DFT results

rhombohedral MoO3Zn (R3c) / r2SCAN / density of states within about 0.2 eV of the Fermi level: 0.553 states/eV per atom